Task: estimate the MS2 result for T1-phase NaNbO3 (under biaxial strain of -4.5% in the (001) plane).
Answer: effective mass of electrons 0.43 m0